Calculated properties

According to r²SCAN, a neutral sodium monovacancy (4-fold site) in AlF7MgNa2 in No. 74 (44-atom simulation cell) has a net μ_spin per cell of 1 Bohr magnetons and a maximum site-projected spin moment of 0.099 Bohr magnetons.